Calculations on Cd3Hg3S4Se2 in P3m1 with PET-OMAD-S (machine-learned potential) (remark: without LO-TO splitting) yield a highest zone-center phonon frequency of 283 cm-1.